{"formula": "V₂MoTiN₄", "sg": "P6̄m2", "xc": "MACE-MPA-0 (machine-learned potential)", "remark": "without LO-TO splitting", "maximum zone-center phonon frequency (no LO-TO splitting) [cm^-1]": 580}